DFT results

When the (110) surface of monoclinic Pd$_{4}$Sb in No. 12 is calculated with r²SCAN, the γ$_{surf}$ is 1.24 J/m2.
We ran r²SCAN on the (11$\bar{3}$) surface of double perovskite LiLa$_{2}$SbO$_{6}$ and found that its γ$_{surf}$ is 1.13 J/m2.
When the (11$\bar{2}$2) surface of trigonal AlSi$_{10}$C$_{12}$P in No. 143 is calculated with r²SCAN (remark: may be polar), the γ$_{surf}$ is 3.42 J/m2.
When the (1$\bar{3}$1) surface of triclinic Hf$_{9}$Ta$_{7}$N$_{24}$ in No. 2 is calculated with r²SCAN, the γ$_{surf}$ is 1.23 J/m2.
When the (10$\bar{1}$1) surface of hexagonal BeWN$_{2}$ in No. 186 is calculated with r²SCAN (remark: may be polar), the γ$_{surf}$ is 2.72 J/m2.
We ran r²SCAN on the (011) surface of monoclinic MnGa$_{14}$SiAs$_{16}$ in No. 8 and found that its γ$_{surf}$ is 0.70 J/m2.
When the (0001) surface of rhombohedral Ba$_{3}$P$_{2}$Te$_{6}$ in No. 167 is calculated with r²SCAN, the γ$_{surf}$ is 0.18 J/m2.
When the (10$\bar{1}$3) surface of trigonal ordered Na$_{0.5}$Li$_{0.5}$ScTe$_{2}$ in No. 164 is calculated with r²SCAN+rVV10, the γ$_{surf}$ is 0.51 J/m2.
When the (210) surface of MgZnSnIrSbO8 in P2 is calculated with r²SCAN (remark: may be polar), the γ$_{surf}$ is 1.24 J/m2.
We ran r²SCAN on the (100) surface of orthorhombic Sc$_{2}$Ti$_{3}$Ge$_{4}$ in No. 62 and found that its γ$_{surf}$ is 1.67 J/m2.
When the (110) surface of La3Pd3O11 in Pn-3 is calculated with r²SCAN, the γ$_{surf}$ is 1.39 J/m2.
When the (10$\bar{1}$7) surface of rhombohedral CaPbTe$_{2}$ in No. 166 is calculated with r²SCAN+rVV10, the γ$_{surf}$ is 0.46 J/m2.
When the (10$\bar{1}$1) surface of rhombohedral sodium hexahydroxostannate in No. 148 is calculated with r²SCAN, the γ$_{surf}$ is 0.31 J/m2.
We ran r²SCAN on the (110) surface of weberite-type Ag$_{2}$Te$_{2}$O$_{7}$ and found that its γ$_{surf}$ is 0.81 J/m2.
When the (0001) surface of Ta3Ge2C2 in P63/mmc is calculated with r²SCAN, the γ$_{surf}$ is 0.84 J/m2.
When the (21$\bar{3}$1) surface of hexagonal ScTaGe in No. 189 is calculated with r²SCAN, the γ$_{surf}$ is 1.96 J/m2.
We ran r²SCAN on the (101) surface of W4Ni2Rh3Ir7 in Pm (no spin) and found that its γ$_{surf}$ is 3.04 J/m2.
When the (001) surface of orthorhombic ordered BiSe$_{0.5}$S$_{1.5}$ in No. 36 is calculated with r²SCAN+rVV10, the γ$_{surf}$ is 0.29 J/m2.
We ran r²SCAN+rVV10 on the (001) surface of tetragonal ordered Mg$_{0.4}$Cd$_{0.6}$Te$_{0.2}$Se$_{0.8}$ in No. 119 and found that its γ$_{surf}$ is 0.57 J/m2.
When the (100) surface of Zr7Co4As8 in F-43m (no spin) is calculated with r²SCAN (remark: may be polar), the γ$_{surf}$ is 1.41 J/m2.
When the (10-12) surface of AuHg2 in P63/mmc is calculated with r²SCAN+rVV10 (remark: perhaps lowered by a distortion), the γ$_{surf}$ is 0.49 J/m2.
We ran r²SCAN on the (1$\bar{1}$0) surface of triclinic NaZnAl$_{13}$Te$_{20}$ in No. 1 and found that its γ$_{surf}$ is 0.16 J/m2.
When the (110) surface of beta-brass (CuZn) in No. 221 is calculated with r²SCAN, the γ$_{surf}$ is 1.35 J/m2.
We ran r²SCAN on the (201) surface of SmNi4Si in Cmmm (no spin) and found that its γ$_{surf}$ is 1.96 J/m2.